CuRu5Pt2Zn2 [C2, monoclinic] by HSE06 hybrid DFT -> density of states within about 0.4 eV of the Fermi level 0.682 states/eV per atom
Ru6GeSi5 [Pmmm] by HSE06 hybrid DFT -> density of states within about 0.4 eV of the Fermi level 0.116 states/eV per atom
CaCuP [P63/mmc, hexagonal] by r2SCAN meta-GGA (remark: doubtful: the average over energy may be far from the value at the Fermi level itself, and can even change the other way) -> density of states within about 0.4 eV of the Fermi level 0.167 states/eV per atom
Y2NiGe6 [Pm], Zr substituting for Y (10-fold site), 1 in 8 by HSE06 hybrid DFT -> density of states within about 0.4 eV of the Fermi level 0.206 states/eV per atom
Ti4InGeC2 [P-6m2, hexagonal], neutral Ti vacancy (site 1 of 2), 32-atom cell by DFT (PBEsol) (remark: doubtful: the average over energy may be far from the value at the Fermi level itself, and can even change the other way) -> density of states within about 0.4 eV of the Fermi level 0.408 states/eV per atom
SnGe6 [R-3m, rhombohedral], neutral H interstitial, 42-atom cell by HSE06 hybrid DFT -> density of states within about 0.4 eV of the Fermi level 0.081 states/eV per atom
Cu3AsS2Se2 [C2, monoclinic] by vdW-DF2 -> density of states within about 0.4 eV of the Fermi level 0.604 states/eV per atom
TiPt2S2Se4 [P-3m1, trigonal] by GFN1-xTB (tight binding) (remark: doubtful: it relaxed to a cell whose proportions differ from the given one's by over 8%) -> density of states within about 0.4 eV of the Fermi level 1.021 states/eV per atom
Pd12Sn3Bi [P4/mmm, tetragonal], neutral Sn-on-Pd antisite defect (site 4 of 5), 32-atom cell by r2SCAN meta-GGA -> density of states within about 0.4 eV of the Fermi level 0.448 states/eV per atom
GaB5P6 [P3m1], O substituting for P (site 2 of 6), 16.7% O by N12 -> density of states within about 0.4 eV of the Fermi level 0.132 states/eV per atom
CuCo2Ge2 [P2/c, monoclinic], Al at the Co position (11-fold site), 1 in 12 by DFT (PBEsol) (remark: doubtful: it relaxed to a cell whose proportions differ from the given one's by over 8%) -> density of states within about 0.4 eV of the Fermi level 0.571 states/eV per atom, net spin moment of the cell 0.000 μB, largest spin moment on one atom 0.000 μB
Ag3In4Sn [P3m1, trigonal], neutral N interstitial, 32-atom cell by r2SCAN meta-GGA (remark: doubtful) -> density of states within about 0.4 eV of the Fermi level 0.354 states/eV per atom
CaMgAg2Au3 [C2, monoclinic] by r2SCAN meta-GGA -> density of states within about 0.4 eV of the Fermi level 0.306 states/eV per atom, energy of mixing from CaMgAg5 and CaMgAu5 in the I-4m2 structure -52.44 meV/atom
Ti5Te4 [I4/m] by rVV10 -> density of states within about 0.4 eV of the Fermi level 0.918 states/eV per atom
FeNi2GeO6 [R3, rhombohedral], neutral native Ge interstitial, 40-atom cell by AM05 -> density of states within about 0.4 eV of the Fermi level 0.481 states/eV per atom, spin polarisation near the Fermi level -19.03 %, net spin moment of the cell 33.46 μB, largest spin moment on one atom 3.882 μB
Y2CoNiB2N2 [P-4m2, tetragonal], Cd at the Co position, 1 in 4 by r2SCAN meta-GGA -> density of states within about 0.4 eV of the Fermi level 0.348 states/eV per atom
ZrCr6P4 [P-6m2, hexagonal], neutral C interstitial, 33-atom cell by r2SCAN meta-GGA -> density of states within about 0.4 eV of the Fermi level 0.628 states/eV per atom, spin polarisation near the Fermi level 8.86 %, net spin moment of the cell 20.16 μB, largest spin moment on one atom 2.124 μB
HfRuPtSi2 [I-4m2, tetragonal], Cu at the Pt position, 1 in 5 by vdW-DF3-opt1 -> density of states within about 0.4 eV of the Fermi level 0.413 states/eV per atom
NbSiSb [P4/nmm], Bi substituting for Sb, 1 in 8 by optB88-vdW -> density of states within about 0.4 eV of the Fermi level 0.242 states/eV per atom
Sc3SiSe2 [C2/c, monoclinic], neutral H interstitial, 36-atom cell by DFT-LDA -> density of states within about 0.4 eV of the Fermi level 0.346 states/eV per atom
Ag2Cu7Al3 [Imm2, orthorhombic], neutral Ag-on-Al antisite defect (next to 2 Ag and 10 Cu), 36-atom cell by r²SCAN+D4 -> density of states within about 0.4 eV of the Fermi level 0.281 states/eV per atom
BaNb4O6 [P4/mmm, tetragonal] by BEEF-vdW -> density of states within about 0.4 eV of the Fermi level 0.271 states/eV per atom
TaRuGe [P-6m2, hexagonal], neutral Ta vacancy, 36-atom cell by DFT (PBEsol) -> density of states within about 0.4 eV of the Fermi level 0.599 states/eV per atom
WRh3 [P63/mmc, hexagonal] by DFT (PBEsol) -> density of states within about 0.4 eV of the Fermi level 0.697 states/eV per atom
Mg2RhBiO6 [R3, rhombohedral] by DFT (PBEsol) -> density of states within about 0.4 eV of the Fermi level 0.360 states/eV per atom
InTe [Fm-3m, cubic] by DFT-LDA -> density of states within about 0.4 eV of the Fermi level 0.454 states/eV per atom
CaAu6Ge2 [P4/mmm, tetragonal] by r2SCAN meta-GGA -> density of states within about 0.4 eV of the Fermi level 0.294 states/eV per atom
HfMoCr4 [F-43m, cubic] by r²SCAN+SOC -> density of states within about 0.4 eV of the Fermi level 0.984 states/eV per atom
Co4GaAl3 [Pmmm], Fe substituting for Al (site 2 of 2), 1 in 12 by r2SCAN meta-GGA (remark: doubtful) -> density of states within about 0.4 eV of the Fermi level 0.339 states/eV per atom, spin polarisation near the Fermi level 30.67 %, net spin moment of the cell 6.841 μB, largest spin moment on one atom 3.100 μB
Ta2NbN3 [P63/mmc], neutral N vacancy (next to 6 Ta), 48-atom cell by HSE06 hybrid DFT -> density of states within about 0.4 eV of the Fermi level 0.233 states/eV per atom
Pd2Si [Fm-3m] by HSE06 hybrid DFT -> density of states within about 0.4 eV of the Fermi level 0.417 states/eV per atom
Mg4Sc5Au [P4/mmm, tetragonal], neutral Au vacancy, 40-atom cell by SOGGA -> density of states within about 0.4 eV of the Fermi level 1.098 states/eV per atom